Simulation summary

In$_{14}$SnBi in P4/mmm, no. 123 was studied in DFT (r2SCAN), where its volume per atom equals 26.9 Å³ per atom.
C$_{11}$H$_{17}$ClPd in P$\bar{1}$, no. 2 was studied in r²SCAN+rVV10, where its volume per atom equals 8.3 Å³ per atom.
Within DFT (r2SCAN), Ca5MgAg6 in Immm is found to have an unscreened Drude plasma frequency ħω_p of 4.74 eV, an unscreened plasma energy (minimum over polarisation directions) of 4.22 eV, a position of the lowest plasmon resonance of 10.14 eV, a negative of the ratio of the real to the imaginary part of the permittivity at 633 nm of 1.8, a fraction of incident sunlight absorbed by an opaque specimen of 24 % and a luminous transmittance T$_{lum}$ for a 10 nm thin film of 49 %.
BaGa$_2$AlSi in Imm2, no. 44 was studied in DFT (r2SCAN), where its bulk elastic modulus equals 59 GPa.
Within DFT (r2SCAN), Sc$_2$Mn$_3$Co in Cmcm, no. 63 is found to have a first-neighbor distance r(Mn–Mn) of 2.51 Å, a minimum Mn–Co interatomic distance of 2.54 Å and a minimum Sc–Co interatomic distance of 2.91 Å.
La$_2$RhTe in R$\bar{3}$m, no. 166 was studied in r²SCAN+rVV10, where its E$_{form}$ equals -1.25 eV atom⁻¹.
Within r²SCAN+rVV10, Rb3Pr2TbS6 in C2/m is found to have a minimum Tb–S interatomic distance of 2.79 Å, a minimum Pr–S interatomic distance of 2.88 Å and a minimum Rb–S interatomic distance of 3.30 Å.
YbPd$_2$As$_2$ in I4/mmm, no. 139 was studied in DFT (r2SCAN), where its reflectivity for light of wavelength 450 nm equals 43 %, its reflectivity for light of wavelength 550 nm equals 48 %, its reflectivity for light of wavelength 633 nm equals 49 % and its reflectivity for light of wavelength 650 nm equals 48 %.
Ca4As3 in I-43d was studied in r²SCAN+rVV10, where its G-modulus equals 26.8 GPa, its E equals 68.4 GPa, its Poisson coefficient equals 0.27, its density equals 3.65 g/cc, its bulk modulus equals 50.5 GPa and its universal elastic anisotropy index equals 0.40.
Zr$_2$SnSb$_3$ in P$\bar{4}$m2, no. 115 was studied in DFT (r2SCAN), where its reflectivity for light of wavelength 450 nm equals 53 %, its reflectivity for light of wavelength 550 nm equals 54 %, its reflectivity for light of wavelength 633 nm equals 51 % and its reflectivity for light of wavelength 650 nm equals 51 %.
NH$_4$Zn$_4$(NH$_3$)(PO$_4$)$_3$ in P$\bar{1}$, no. 2 was studied in DFT (r2SCAN), where its density-of-states mass of conduction electrons equals 0.49 m_e, its CB effective density of states at 300 K equals 8.6e+18 cm⁻³, its energy difference between the first and second conduction bands equals 0.51 eV, its hole effective mass equals 13 m_e, its hole density-of-states effective mass equals 8.4 m_e and its VB effective density of states at 300 K equals 6.1e+20 cm⁻³.
Within r²SCAN+rVV10, SrCaBr$_4$ in P2/m, no. 10 is found to have a principal EFG component V$_{zz}$ at the Sr site of 3.31 ×10²¹ V/m², an electric field gradient asymmetry η at the strontium nucleus of 0.26, a Sr quadrupolar coupling magnitude of 24.4 MHz, a Sr NQR frequency ν$_{NQR}$ (highest line) of 4.04 MHz, a principal EFG component V$_{zz}$ at the Ca site of 1.15 ×10²¹ V/m² and an electric field gradient asymmetry η at the calcium nucleus of 0.17.
Within hybrid DFT (HSE06), NaNb$_2$O$_4$(PO$_4$) in P2$_1$2$_1$2$_1$, no. 19 is found to have a calculated lowest direct bandgap of 4.10 eV and a calculated E$_g$ (with SOC) of 3.94 eV.
Ga$_2$Se$_3$ in I4$_1$md, no. 109 was studied in r²SCAN+rVV10, where its gallium 4s occupation number per atom equals 1.0, its normalized first moment of the occupied Ga 4s projected density of states about the VBM equals -6.90 eV, its gallium 4p occupation number per atom equals 1.7, its selenium 4p occupation number per atom equals 4.4 and its normalized first moment of the occupied Se 4p projected density of states about the VBM equals -2.36 eV.
As$_8$Te$_3$ in R$\bar{3}$m, no. 166 was studied in r²SCAN+rVV10, where its As-4s N(E$_F$) per eV per As atom equals 0.012, its As-4p N(E$_F$) per eV per As atom equals 0.068, its Te-5s N(E$_F$) per eV per Te atom equals 0.010 and its Te-5p N(E$_F$) per eV per Te atom equals 0.044.
C10H7N5O2 in Cc was studied in r²SCAN+rVV10, where its E(VB) − E(VB−1) equals 0.00 eV.